1. Mg2O4Si [#227], -1.6% uniaxial strain along [110]: MACE-MPA-0+D3(BJ) (machine-learned potential) energy relative to the unstrained cell 2.302 meV/atom, uniaxial stress, positive in tension -4.908 GPa
2. GeO4PbSr [#19], +0.75% biaxial strain in the (010) plane: PET-MAD-S 1.6 (machine-learned potential) energy relative to the unstrained cell 0.785 meV/atom, mean in-plane stress, positive in tension 1.060 GPa
3. CoMg6Ni2 [#3], +2% biaxial strain in the (001) plane: MACE-MPA-0 (machine-learned potential) energy relative to the unstrained cell 4.714 meV/atom, mean in-plane stress, positive in tension 2.131 GPa
4. MgPd3 [Cmmm], -1.2% uniaxial strain along [001]: MACE-MPA-0 (machine-learned potential) energy relative to the unstrained cell 0.520 meV/atom, uniaxial stress, positive in tension -0.920 GPa
5. AsAuCa2 [#225], +3% biaxial strain in the (110) plane, other dimensions held: CHGNet 0.3.0 (machine-learned potential) energy relative to the unstrained cell 11.37 meV/atom, mean in-plane stress, positive in tension 2.298 GPa
6. N5Nb3Ti2 [#12], -1% uniaxial strain along [100]: PET-MAD-S 1.6 (machine-learned potential) energy relative to the unstrained cell 0.790 meV/atom, uniaxial stress, positive in tension -2.440 GPa
7. GeSi7 [#215], -2.4% biaxial strain in the (001) plane: DFT (LDA) energy relative to the unstrained cell 12.82 meV/atom, mean in-plane stress, positive in tension -4.319 GPa
8. B2 HgLa, +3% biaxial strain in the (001) plane: DFT-r2SCAN (remark: doubtful) energy relative to the unstrained cell 6.767 meV/atom
9. Zr2Se3Te [Cm], +1% biaxial strain in the (100) plane: r²SCAN+D3(BJ) energy relative to the unstrained cell 1.909 meV/atom, mean in-plane stress, positive in tension 1.180 GPa
10. Hg6SeTe6Zn [#160], +2% biaxial strain in the (0001) plane: DFT-PBE energy relative to the unstrained cell 5.487 meV/atom, mean in-plane stress, positive in tension 1.263 GPa
11. Ge5N8Si [#6], +1.5% uniaxial strain along [001]: PET-OMat-S (machine-learned potential) energy relative to the unstrained cell 1.915 meV/atom, uniaxial stress, positive in tension 3.354 GPa
12. HfZrCSe [R3m], +2.4% biaxial strain in the (0001) plane: DFT-r2SCAN (remark: doubtful: it includes the strain energy of another functional's geometry) energy relative to the unstrained cell 0.547 meV/atom
13. Ge9Si3Sn4 [#8], -3% biaxial strain in the (100) plane: DFT-PBE energy relative to the unstrained cell 20.45 meV/atom, mean in-plane stress, positive in tension -4.370 GPa
14. SnSi3C4 [P-43m], +1% uniaxial strain along [111], other dimensions held: PET-MAD-S 1.6 (machine-learned potential) energy relative to the unstrained cell 1.651 meV/atom, uniaxial stress, positive in tension 4.519 GPa
15. beta-CSi, +0.5% biaxial strain in the (001) plane: PET-MAD-S 1.6 (machine-learned potential) energy relative to the unstrained cell 0.630 meV/atom, mean in-plane stress, positive in tension 1.936 GPa
16. BrCsI2Sn perovskite [#123], +0.75% uniaxial strain along [100]: DFT-PBEsol energy relative to the unstrained cell 0.302 meV/atom, uniaxial stress, positive in tension 0.328 GPa
17. NbO8Ti3 [#10], +2% biaxial strain in the (010) plane: DFT-PBE energy relative to the unstrained cell 8.426 meV/atom, mean in-plane stress, positive in tension 6.391 GPa
18. Hf3NbO8 [#10], +2% uniaxial strain along [010]: MACE-MPA-0 (machine-learned potential) energy relative to the unstrained cell 4.104 meV/atom, uniaxial stress, positive in tension 5.207 GPa
19. Ge2N4Si [#11], +3% biaxial strain in the (001) plane, other dimensions held: MACE-MPA-0 (machine-learned potential) energy relative to the unstrained cell 27.34 meV/atom, mean in-plane stress, positive in tension 11.19 GPa
20. Mo4N6WZr [#156], +1.5% uniaxial strain along [1-100]: CHGNet 0.3.0 (machine-learned potential) energy relative to the unstrained cell 0.710 meV/atom, uniaxial stress, positive in tension 1.825 GPa
21. GeO6SiSn [#1], -1.5% biaxial strain in the (001) plane: PET-OMat-S (machine-learned potential) energy relative to the unstrained cell 1.183 meV/atom, mean in-plane stress, positive in tension -0.849 GPa
22. Ba2Hg3O14Pd7 [#12], +1.2% uniaxial strain along [001]: PET-OMAD-S (machine-learned potential) energy relative to the unstrained cell 0.911 meV/atom, uniaxial stress, positive in tension 1.764 GPa
23. MgZnO2 [R-3m], +2% biaxial strain in the (0001) plane, other dimensions held: revPBE+D3(BJ) energy relative to the unstrained cell 8.558 meV/atom, mean in-plane stress, positive in tension 7.492 GPa
24. AlAsGaP [#160], +1% biaxial strain in the (11-20) plane, other dimensions held: GFN1-xTB (tight binding) energy relative to the unstrained cell 2.085 meV/atom, mean in-plane stress, positive in tension 1.445 GPa
25. C5Mo4W [#38], +1.6% biaxial strain in the (001) plane: MACE-MPA-0 (machine-learned potential) energy relative to the unstrained cell 12.05 meV/atom, mean in-plane stress, positive in tension 11.58 GPa
26. HgZnTe2 [R3m], +3% shear strain between [1-100] and [0001]: MACE-MPA-0 (machine-learned potential) energy relative to the unstrained cell 1.371 meV/atom, shear stress 0.440 GPa
27. Cd4STe7Zn4 [#8], -2% biaxial strain in the (100) plane: MACE-MPA-0+D3(BJ) (machine-learned potential) energy relative to the unstrained cell 4.067 meV/atom, mean in-plane stress, positive in tension -1.085 GPa
28. alpha-quartz O2Si [#154], +3.6% biaxial strain in the (0001) plane, other dimensions held: PET-OMat-S (machine-learned potential) energy relative to the unstrained cell 9.731 meV/atom, mean in-plane stress, positive in tension 3.349 GPa
29. L11 CuPt, +2% uniaxial strain along [0001]: MEAM (force field) energy relative to the unstrained cell 2.204 meV/atom, uniaxial stress, positive in tension 2.550 GPa
30. C3CrMoTa [#156], -1% biaxial strain in the (0001) plane: MACE-MPA-0 (machine-learned potential) energy relative to the unstrained cell 3.528 meV/atom, mean in-plane stress, positive in tension -5.722 GPa
31. MnS2Zn [#8], +0.75% biaxial strain in the (010) plane: PET-OMat-S (machine-learned potential) energy relative to the unstrained cell 0.767 meV/atom, mean in-plane stress, positive in tension 0.786 GPa
32. Ge3Sn [#11], -0.8% biaxial strain in the (001) plane: GFN1-xTB (tight binding) energy relative to the unstrained cell 1.089 meV/atom, mean in-plane stress, positive in tension -0.785 GPa